DFT results

Formula	Symmetry	System	Functional	Theoretical bandgap energy [eV]
Na2ThF6	P-31m, trigonal	(11-20) face, 5.6 Å film	r²SCAN+D3(BJ)-ATM+SOC	6.64